monoclinic KInP [No. 12], point defect Liᵢ×, 36-atom supercell, referenced to the pure elements
functional: HSE06
remark: doubtful: it includes the strain energy of another functional's geometry
formation enthalpy: 1.04 eV

La5Ga4Al [P4/mmm], (101) surface, 10.9 Å film
functional: HSE06
calculated bandgap energy: 0.00 eV

tetragonal CaMnSb₂ [No. 129], (100) surface, 8.6 Å thick
functional: HISS
remark: not the ground state; doubtful
WF: 4.14 eV

orthorhombic Zr₃NbTi₂Ge₄ [No. 38]
functional: TPSS
remark: doubtful: it includes the strain energy of another functional's geometry
enthalpy of mixing ΔH_mix from the P4/mbm end members Zr₂TiGe₂ and Nb₂TiGe₂: 6.004 meV/atom

Sr2CuO2Cl [R-3m], neutral O vacancy, 24-atom cell
functional: N12-SX
calculated widest gap in the density of states around EF: 2.253 eV
calculated gap between the highest occupied and lowest unoccupied levels: 2.253 eV

trigonal Ta₂VO₆ [No. 162], (112̄0) surface, 10.3 Å thick
functional: HSE12s
electron affinity χ: 3.93 eV

monoclinic In₂B₅N₇ [No. 8], point defect Si(B) (site 4 of 5), 1 in every 15 substituted
functional: r2SCAN+rVV10
calculated gap between the highest occupied and lowest unoccupied levels: 0.000 eV

trigonal Y₂CuAl₃ [No. 156], point defect Ag(Cu), 1 in every 4 substituted
functional: PET-OMat-S (machine-learned potential)
substitution energy E_sub: -0.01 eV

rhombohedral Na₂LaTlI₆ [No. 146]
functional: B1WC
calculated widest gap in the density of states around EF: 4.056 eV
calculated gap between the highest occupied and lowest unoccupied levels: 4.056 eV

rhombohedral HgZn₂S₃ [No. 160], point defect Cu(Zn) (site 1 of 2), 1 in every 8 substituted
functional: HSE06
calculated gap between the highest occupied and lowest unoccupied levels: 0.000 eV

cubic TiV₂Ir [No. 216], point defect Hf(V) (next to 4 Ti and 4 V), 1 in every 16 substituted
functional: r2SCAN
substitution energy E_sub: 0.96 eV

tetragonal Ag₃Cu [No. 123], (110) surface, 6.0 Å thick
functional: r2SCAN
remark: doubtful
mean density of states in a window of roughly ±0.2 eV centred on EF: 0.392 states/eV per atom

tetragonal Cr₂Rh₃ [No. 139], (001) surface, 9.1 Å thick
functional: r2SCAN
mean NN distance: 2.523 angstrom
film thickness (nucleus to nucleus): 6.961 angstrom
smallest interatomic separation: 2.500 angstrom

YCu4Ga8 [C2/m]
functional: HISS
mean density of states in a window of roughly ±0.4 eV centred on EF: 0.219 states/eV per atom

B11 TiAg, (101) surface, 5.4 Å thick
functional: LDA
WF: 3.91 eV

Ti3C2O [C2/m]
functional: r2SCAN
unit cell dimension a: 5.275 angstrom
b lattice parameter: 9.124 angstrom
c: 5.299 angstrom

rhombohedral KScSeTe [No. 160], (112̄0) surface, 8.2 Å thick
functional: PBEsol
ionization potential: 4.52 eV

trigonal WMo₂AlN₄ [No. 156], (112̄0) surface, 7.4 Å thick
functional: rev-vdW-DF2
remark: doubtful: a missing or small moment may come from starting with too little spin, or none
mean density of states in a window of roughly ±0.2 eV centred on EF: 0.314 states/eV per atom

NiAu2Zn [P4/mmm]
functional: r2SCAN
unit cell dimension a: 3.959 angstrom
c: 3.740 angstrom

Mg3YCu8 [Cm]
functional: HSE12
mean density of states in a window of roughly ±0.4 eV centred on EF: 0.360 states/eV per atom

tetragonal SrSiAs₂ [No. 122]
functional: PET-OMAD-S (machine-learned potential)
K0: 45 GPa

Rh5Cu [P4/mmm], (101) surface, 5.2 Å film
functional: r2SCAN
surface energy per unit area: 2.47 J/m^2

α-SnS [Pnma], Be substituting for Sn, 1 in 16
functional: AM05
remark: doubtful: it includes the strain energy of another functional's geometry
substitution energy E_sub: -0.16 eV

monoclinic LaCuO₃ [No. 14], point defect Va(La)×, 40-atom supercell, referenced to the pure elements
functional: HSE06
remark: doubtful: the cell isn't fully relaxed
formation enthalpy: 13.37 eV

tetragonal La₂Ni₃Zn₅ [No. 115], point defect Niᵢ×, 30-atom supercell, referenced to the pure elements
functional: PET-OMat-S (machine-learned potential)
formation enthalpy: 0.25 eV

monoclinic MgLa₂Y [No. 12]
functional: MACE-MPA-0 (machine-learned potential)
K0: 33 GPa

tetragonal CaCu₂Al₂ [No. 129], (100) surface, 6.2 Å thick
functional: PBEsol
WF: 3.70 eV

tetragonal Zr₅VRu₄ [No. 123]
functional: PBEsol+DMFT
remark: not the ground state
largest screened d-shell local moment in the paramagnetic phase: 1.826 μ_B
max. d-shell μ_inst: 2.499 μ_B

HfAu2Al [P63/mmc], (10-10) surface, 7.6 Å film
functional: HISS
calculated bandgap energy: 0.00 eV

tetragonal SrLaGaO₄ (strontium lanthanum gallate) [No. 107], (100) surface, 5.8 Å thick
functional: HSE12
remark: doubtful: it includes the strain energy of another functional's geometry
surface energy per unit area: 1.27 J/m^2

monoclinic Cu₂CdGeS₃Se [No. 8], point defect Ag(Cd), 1 in every 4 substituted
functional: PET-OMat-S (machine-learned potential)
substitution energy E_sub: 0.79 eV

trigonal Cd₂Hg₂SSe₃ [No. 156]
functional: PBEsol
Hill shear modulus: 14.54 GPa
VRH Young's modulus: 39.97 GPa
C11: 73.86 GPa
C12: 46.48 GPa
C13: 38.42 GPa
C33: 84.52 GPa